Simulation summary

ion-pair production in the gas phase (e + TaF₅(AsH₃) → TaF₄(AsH₃)⁺ + F⁻ + e) was studied in CCSD(T)//ωB97X-D3(BJ) (remark: not checked against measurements), where its thermochemical threshold energy at 0 K equals 9.50 eV.
Within HSE06, an Al atom (bonded to 4 O at 1.72 to 1.95 Å; 3.6 Å from the defect's centre; 3.0 Å into the amorphous Al2O3 from the interface) at a Si dangling bond (backed by two Si and one O) (charge +1; 0.1 Å into the Si from the interface) in a stack of Al₂O₃/Si(001) (remark: one small model of the interface) is found to have an intrinsic-atomic-orbital (IAO) charge of Al (ground state) of 1.39 e.